Calculated properties

When rock-salt LaSb (space group Fm-3m) is calculated with DFT-PBE, the electronic density of states near the Fermi level (within about 0.4 eV) is 0.185 states/eV per atom.
When Hf3ZrN4 (space group Pm-3m) is calculated with DFT-PBEsol, the electronic density of states near the Fermi level (within about 0.4 eV) is 0.313 states/eV per atom.
We ran DFT-PBE on a Sc atom occupying a Zr lattice site (Sc$_{\mathrm{Zr}}$) in Zr$_2$NiAs$_2$ (space group P6$_3$/mmc) (x_Sc = 8.33%) (remark: doubtful: the k-mesh, or the interpolation on it, may be too coarse) and found that its electronic density of states near the Fermi level (within about 0.4 eV) is 0.242 states/eV per atom.
We ran AM05 on SnGe$_4$C (space group Cm) and found that its electronic density of states near the Fermi level (within about 0.4 eV) is 0.132 states/eV per atom.
When a neutral Be monovacancy (V$_{\mathrm{Be}}$) (site 2 of 3) in Be$_3$Cu (space group C2/m) (24 atoms per supercell) is calculated with LAK, the electronic density of states near the Fermi level (within about 0.4 eV) is 0.166 states/eV per atom.
When a neutral In monovacancy (V$_{\mathrm{In}}$) (next to 3 C and 1 O) in In$_2$CO (space group P3m1) (36 atoms per supercell) is calculated with DFT-PBE (remark: doubtful: the average over energy may be far from the value at the Fermi level itself, and can even change the other way), the electronic density of states near the Fermi level (within about 0.4 eV) is 0.202 states/eV per atom.
When TaV$_2$ Laves phase (space group Fd$\bar{3}$m) is calculated with TPSS (remark: doubtful), the electronic density of states near the Fermi level (within about 0.4 eV) is 1.020 states/eV per atom.
We ran PBEsol+SOC on S substituting for N (site 3 of 5) in Nb3MoCrN5 (space group P3m1) (20% S) and found that its electronic density of states near the Fermi level (within about 0.4 eV) is 0.560 states/eV per atom.
We ran PBE+D3(BJ) on La substituting for Hf (site 2 of 4) in Hf2SSeTe2 (space group P3m1) (1 in 12) and found that its electronic density of states near the Fermi level (within about 0.4 eV) is 0.229 states/eV per atom.
We ran DFT-PBE on a neutral Ga monovacancy (V$_{\mathrm{Ga}}$) in Ti$_2$GaAs$_3$ (space group P$\bar{6}$m2) (24 atoms per supercell) and found that its electronic density of states near the Fermi level (within about 0.4 eV) is 0.468 states/eV per atom.
We ran WC on neutral antisite Zn on the Pd sublattice (Zn$_{\mathrm{Pd}}$) in PdZnAl$_4$ (space group R$\bar{3}$m) (24 atoms per supercell) and found that its electronic density of states near the Fermi level (within about 0.4 eV) is 0.307 states/eV per atom.
When a Mn atom occupying a Ni lattice site (Mn$_{\mathrm{Ni}}$) in KNi$_2$Se$_2$ (space group I4/mmm) (substitution level 1/10) is calculated with DFT (LDA) (remark: doubtful: the run may have ended in a false, metastable or unconverged electronic or spin state), the electronic density of states near the Fermi level (within about 0.4 eV) is 1.234 states/eV per atom, the total magnetic moment per cell is 0.000 Bohr magnetons and the largest local spin magnetic moment μ$_{spin}$ is 0.000 Bohr magnetons.
We ran WC on a Zn atom occupying a Si lattice site (Zn$_{\mathrm{Si}}$) (site 2 of 4) in TiPt$_3$Si$_4$ (space group Pm) (substitution level 1/16) and found that its electronic density of states near the Fermi level (within about 0.4 eV) is 0.492 states/eV per atom.
When a neutral interstitial H atom (H$_{\mathrm{i}}$) in fcc titanium (36 atoms per supercell) is calculated with WC, the electronic density of states near the Fermi level (within about 0.4 eV) is 1.587 states/eV per atom.
When a neutral N vacancy (next to 2 Nb and 4 Ta) in TaNbN2 (space group Pmma) (32-atom cell) is calculated with DFT-PBE, the electronic density of states near the Fermi level (within about 0.4 eV) is 0.268 states/eV per atom.
When Al$_3$NSb$_2$ (space group P3m1) is calculated with DFT-PBE (remark: doubtful), the electronic density of states near the Fermi level (within about 0.4 eV) is 0.241 states/eV per atom.
When a neutral Se monovacancy (V$_{\mathrm{Se}}$) (site 4 of 4) in ordered Ta$_{0.75}$Nb$_{0.25}$Se$_2$ (space group P$\bar{6}$m2) (36 atoms per supercell) is calculated with DFT (LDA), the electronic density of states near the Fermi level (within about 0.4 eV) is 0.510 states/eV per atom.
We ran DFT-PBE on a Ge atom occupying a Si lattice site (Ge$_{\mathrm{Si}}$) in NbSiAs (space group P4/nmm) (substitution level 1/8) and found that its electronic density of states near the Fermi level (within about 0.4 eV) is 0.254 states/eV per atom.
When a neutral Ni-on-Ge antisite in Ni6GeSi (space group P4/mmm) (32-atom cell) is calculated with DFT (LDA) (remark: doubtful), the electronic density of states near the Fermi level (within about 0.4 eV) is 0.802 states/eV per atom and the spin polarization around the Fermi energy is -10.01 %.
When substitutional Pt (Pt$_{\mathrm{Ag}}$) (site 1 of 2) in 4H-elemental silver (x_Pt = 25%) is calculated with BLYP, the electronic density of states near the Fermi level (within about 0.4 eV) is 0.373 states/eV per atom.
We ran DFT-r2SCAN on a Ga atom occupying a Si lattice site (Ga$_{\mathrm{Si}}$) (site 4 of 4) in TaSi$_4$C$_5$ (space group P3m1) (substitution level 1/28) and found that its electronic density of states near the Fermi level (within about 0.4 eV) is 0.178 states/eV per atom.
We ran DFT-PBE on a S atom occupying a N lattice site (S$_{\mathrm{N}}$) in FeVN$_2$Cl$_2$ (space group P$\bar{6}$m2) (x_S = 12.5%) and found that its electronic density of states near the Fermi level (within about 0.4 eV) is 0.292 states/eV per atom, its spin polarization around the Fermi energy is -21.55 %, its total magnetic moment per cell is 16.2 Bohr magnetons and its largest local spin magnetic moment μ$_{spin}$ is 3.398 Bohr magnetons.
When omega-phase zirconium is calculated with DFT-PBEsol, the electronic density of states near the Fermi level (within about 0.4 eV) is 1.038 states/eV per atom.
When a Ga atom occupying a Ge lattice site (Ga$_{\mathrm{Ge}}$) (6-fold site) in CoNi$_3$Ge$_2$Si$_2$ (space group Pm) (x_Ga = 12.5%) is calculated with DFT-PBE, the electronic density of states near the Fermi level (within about 0.4 eV) is 0.307 states/eV per atom.